Computed values

At the r²SCAN+rVV10 level, CoPtAl2 in P21 shows an average DOS within approximately ±0.4 eV of the Fermi level of 0.289 states/eV per atom, a spin polarization near E<sub>F</sub> of -22.35 %, a maximum local spin moment of 1.211 μ_B and a mixing energy relative to PtAl and CoAl in the P213 structure of -27.18 meV per atom.

According to r2SCAN meta-GGA, the Sb<sub>Cu</sub> defect (site 2 of 3) in Cu<sub>3</sub>ZnF<sub>8</sub> in #8 (1 out of 9) has an average DOS within approximately ±0.4 eV of the Fermi level of 0.148 states/eV per atom, a spin polarization near E<sub>F</sub> of -100 %, a cell spin magnetic moment of 7 μ_B and a maximum local spin moment of 0.730 μ_B.

According to DFT (PBEsol), Cl substituting for O in HfZr3O in R-3m (1 in 7) has an average DOS within approximately ±0.4 eV of the Fermi level of 0.819 states/eV per atom.

According to r²SCAN+D3(BJ)-ATM, the Bi<sub>Au</sub><sup>0</sup> defect in CaAuBi<sub>2</sub> in #129 (32-atom host supercell) has an average DOS within approximately ±0.4 eV of the Fermi level of 0.489 states/eV per atom.

At the DFT (PBEsol) level, the H<sub>i</sub><sup>0</sup> defect in LuCr<sub>4</sub>Al<sub>8</sub> in #139 (26-atom host supercell) shows an average DOS within approximately ±0.4 eV of the Fermi level of 0.702 states/eV per atom, a spin polarization near E<sub>F</sub> of -0.16 % and a maximum local spin moment of 0.210 μ_B.

At the BEEF-vdW level, the Ta<sub>Pt</sub><sup>0</sup> defect (site 1 of 2) in TaMoCo<sub>4</sub>Pt<sub>2</sub> in #38 (32-atom host supercell) shows an average DOS within approximately ±0.4 eV of the Fermi level of 0.877 states/eV per atom, a spin polarization near E<sub>F</sub> of -10.57 %, a cell spin magnetic moment of 8.129 μ_B and a maximum local spin moment of 0.777 μ_B.

At the r²SCAN-L level, the P<sub>C</sub> defect (next to 1 Al) in Y<sub>5</sub>Al<sub>3</sub>C<sub>4</sub> in #127 (1 out of 16) shows an average DOS within approximately ±0.4 eV of the Fermi level of 0.295 states/eV per atom.

According to rev-vdW-DF2, ordered Zr<sub>0.5</sub>Ti<sub>0.5</sub>Te<sub>2</sub> in #10 has an average DOS within approximately ±0.4 eV of the Fermi level of 0.453 states/eV per atom.

According to DFT (PBEsol), Ag substituting for Al in Fe3Al in Fm-3m (1 in 8) has an average DOS within approximately ±0.4 eV of the Fermi level of 1.032 states/eV per atom, a spin polarization near E<sub>F</sub> of -25.81 %, a cell spin magnetic moment of 47.99 μ_B and a maximum local spin moment of 2.402 μ_B.

At the r²SCAN+D3(BJ) level, the V<sub>Ta</sub><sup>0</sup> defect (4-fold site) in TaMoS<sub>3</sub>Te in #6 (24-atom host supercell) shows an average DOS within approximately ±0.4 eV of the Fermi level of 0.225 states/eV per atom.

According to DFT (PBEsol), HfPdAgAl in #216 has an average DOS within approximately ±0.4 eV of the Fermi level of 0.402 states/eV per atom.

At the r2SCAN meta-GGA level, Pd<sub>6</sub>AuAg in #123 shows an average DOS within approximately ±0.4 eV of the Fermi level of 1.077 states/eV per atom.